Calculations on Ga11S16 in P-4m2 with r2SCAN, for the best-conducting or the mean polarisation yield an energy of the lowest plasmon for the best-conducting or the mean polarisation of 0.92 eV.
Calculations on LaAu3Si2 in C2/m with r2SCAN, for the best-conducting or the mean polarisation yield an energy of the lowest plasmon for the best-conducting or the mean polarisation of 13.69 eV.
With r2SCAN+rVV10, for the best-conducting or the mean polarisation, we obtain for Li3Cd8 in R-3m an energy of the lowest plasmon for the best-conducting or the mean polarisation of 8.58 eV.
Calculations on Zr3NbC4 in R-3m with r2SCAN, for the best-conducting or the mean polarisation (remark: above a zero of ε1 at 1.25 eV that is too damped to count) yield an energy of the lowest plasmon for the best-conducting or the mean polarisation of 16.73 eV.
Calculations on BaPtGe3 in I4mm with r2SCAN, for the best-conducting or the mean polarisation (remark: above a zero of ε1 at 2.08 eV that is too damped to count) yield an energy of the lowest plasmon for the best-conducting or the mean polarisation of 12.93 eV.
Calculations on ThMg in Pm-3m with r2SCAN, for the best-conducting or the mean polarisation (remark: above a zero of ε1 at 0.57 eV that is too damped to count) yield an energy of the lowest plasmon for the best-conducting or the mean polarisation of 12.57 eV.
With r2SCAN, for the best-conducting or the mean polarisation, we obtain for Cu8Ge in I4/mmm an energy of the lowest plasmon for the best-conducting or the mean polarisation of 12.36 eV.
Calculations on B33 ZrNi with r2SCAN, for the best-conducting or the mean polarisation (remark: above a zero of ε1 at 0.79 eV that is too damped to count) yield an energy of the lowest plasmon for the best-conducting or the mean polarisation of 15.49 eV.
With r2SCAN+D4, for the best-conducting or the mean polarisation, we obtain for TiTeSe in P3m1 (remark: above a zero of ε1 at 0.41 eV that is too damped to count) an energy of the lowest plasmon for the best-conducting or the mean polarisation of 6.42 eV.
With r2SCAN, for the best-conducting or the mean polarisation, we obtain for Y3MgAl in Cmcm (remark: above a zero of ε1 at 0.45 eV that is too damped to count) an energy of the lowest plasmon for the best-conducting or the mean polarisation of 12.43 eV.
With r2SCAN, for the best-conducting or the mean polarisation, we obtain for Ti4TaC4 in I4/m (remark: above a zero of ε1 at 0.87 eV that is too damped to count) an energy of the lowest plasmon for the best-conducting or the mean polarisation of 21.86 eV.
With r2SCAN, for the best-conducting or the mean polarisation, we obtain for Sc3Pt4In in Pmma (remark: above a zero of ε1 at 2.47 eV that is too damped to count) an energy of the lowest plasmon for the best-conducting or the mean polarisation of 11.98 eV.
With r2SCAN, for the best-conducting or the mean polarisation, we obtain for In3Te2 in R-3m (remark: above a zero of ε1 at 1.00 eV that is too damped to count) an energy of the lowest plasmon for the best-conducting or the mean polarisation of 13.25 eV.
Calculations on HgPb2Sb2 in R-3m with r2SCAN+rVV10, for the best-conducting or the mean polarisation yield an energy of the lowest plasmon for the best-conducting or the mean polarisation of 12.80 eV.
With PBEsol, for the best-conducting or the mean polarisation, we obtain for Ru3Si7 in Im-3m (wavelength: 555, thickness: 200) (remark: above a zero of ε1 at 0.86 eV that is too damped to count) an energy of the lowest plasmon for the best-conducting or the mean polarisation of 20.38 eV.
With r2SCAN+rVV10, for the best-conducting or the mean polarisation, we obtain for Fe4Ir in R-3m (remark: above a zero of ε1 at 2.70 eV that is too damped to count) an energy of the lowest plasmon for the best-conducting or the mean polarisation of 15.96 eV.
With r2SCAN, for the best-conducting or the mean polarisation, we obtain for MnNi6Ge in P4/mmm (remark: above a zero of ε1 at 1.41 eV that is too damped to count) an energy of the lowest plasmon for the best-conducting or the mean polarisation of 16.89 eV.
Calculations on MgNbFe4 in F-43m with r2SCAN, for the best-conducting or the mean polarisation (remark: above a zero of ε1 at 0.37 eV that is too damped to count) yield an energy of the lowest plasmon for the best-conducting or the mean polarisation of 16.72 eV.
Calculations on YCu2Ge2 in I4/mmm with r2SCAN+rVV10, for the best-conducting or the mean polarisation (remark: above a zero of ε1 at 0.92 eV that is too damped to count) yield an energy of the lowest plasmon for the best-conducting or the mean polarisation of 16.07 eV.
With r2SCAN, for the best-conducting or the mean polarisation, we obtain for Li8Pr7Ge10 in Cmmm (remark: above a zero of ε1 at 1.00 eV that is too damped to count) an energy of the lowest plasmon for the best-conducting or the mean polarisation of 14.24 eV.
Calculations on Pr3RuCl3 in Pnma with r2SCAN, for the best-conducting or the mean polarisation (remark: above a zero of ε1 at 0.56 eV that is too damped to count) yield an energy of the lowest plasmon for the best-conducting or the mean polarisation of 10.66 eV.
With r2SCAN, for the best-conducting or the mean polarisation, we obtain for Mn3Fe in Pmmm (remark: above a zero of ε1 at 1.82 eV that is too damped to count) an energy of the lowest plasmon for the best-conducting or the mean polarisation of 14.76 eV.
Calculations on tetragonal Nb3Si with r2SCAN, for the best-conducting or the mean polarisation (remark: above a zero of ε1 at 1.66 eV that is too damped to count) yield an energy of the lowest plasmon for the best-conducting or the mean polarisation of 20.55 eV.
Calculations on Sc5GeTe5 in C2/m with r2SCAN, for the best-conducting or the mean polarisation yield an energy of the lowest plasmon for the best-conducting or the mean polarisation of 0.74 eV.
Calculations on Sc4GeS2 in Cmcm with r2SCAN, for the best-conducting or the mean polarisation (remark: above a zero of ε1 at 1.80 eV that is too damped to count) yield an energy of the lowest plasmon for the best-conducting or the mean polarisation of 17.48 eV.
With r2SCAN, for the best-conducting or the mean polarisation, we obtain for CaAcZn2 in Fm-3m an energy of the lowest plasmon for the best-conducting or the mean polarisation of 11.34 eV.
With r2SCAN, for the best-conducting or the mean polarisation, we obtain for Ir5Ge7 in I4mm (remark: above a zero of ε1 at 0.53 eV that is too damped to count) an energy of the lowest plasmon for the best-conducting or the mean polarisation of 20.77 eV.
With r2SCAN, for the best-conducting or the mean polarisation, we obtain for CaHg2Bi in I4/mmm (remark: above a zero of ε1 at 1.36 eV that is too damped to count) an energy of the lowest plasmon for the best-conducting or the mean polarisation of 7.10 eV.
Calculations on Mn4Co5Ga in R-3m (wavelength: 300, thickness: 10) with r2SCAN, for the best-conducting or the mean polarisation (remark: above a zero of ε1 at 1.66 eV that is too damped to count) yield an energy of the lowest plasmon for the best-conducting or the mean polarisation of 15.88 eV.
Calculations on Ir2HfSi in Pnma with r2SCAN, for the best-conducting or the mean polarisation (remark: above a zero of ε1 at 0.90 eV that is too damped to count) yield an energy of the lowest plasmon for the best-conducting or the mean polarisation of 23.73 eV.
With r2SCAN, for the best-conducting or the mean polarisation, we obtain for Y4ZrN5 in I4/m an energy of the lowest plasmon for the best-conducting or the mean polarisation of 1.62 eV.
With r2SCAN, for the best-conducting or the mean polarisation, we obtain for Heusler Co2TiSn (remark: above a zero of ε1 at 0.59 eV that is too damped to count) an energy of the lowest plasmon for the best-conducting or the mean polarisation of 15.62 eV.